First-principles data

| compound | space group | functional | average volume per atom [Å³ per atom] |
|---|---|---|---|
| MgZrRu6B | F-43m | DFT (r2SCAN) | 14.1 |